DFT-r2SCAN predicts that an interface-adjacent O vacancy for o-Hf<sub>0.5</sub>Zr<sub>0.5</sub>O<sub>2</sub>(100) on a-SiO<sub>2</sub> (2.1 Å into the amorphous SiO2 from interface 2, at a site bonded to 2 Si) (remark: one site in one model; a metastable level in HSE06; not converged with the cell's size; the same calculation in HSE06 missed its lab check) has a (+2/+1) charge transition level above the VBM of orthorhombic Hf<sub>0.5</sub>Zr<sub>0.5</sub>O<sub>2</sub> of 1.42 eV.